CoIr$_{5}$Si$_{3}$ (space group I$\bar{4}$m2) by r2SCAN (remark: doubtful) => magnetization M 0.16 μB/atom
CsNa$_{2}$P (space group Fm$\bar{3}$m) by PBEsol => min. optical phonon freq. at Γ (imag. as negative) 81.89 1/cm, double refraction (n$_{e}$ − n$_{o}$) 0.000